Calculated properties

| Crystal | Symmetry | Theory | Remark | Density of states N(E) averaged over approximately EF ± 0.2 eV [states/eV per atom] |
|---|---|---|---|---|
| K2Mg5Sn3 | I4/mmm | GGA-PBEsol | doubtful | 0.236 |
| IrPt₂NiSi₄ | Pm, #6 | LDA | - | 0.252 |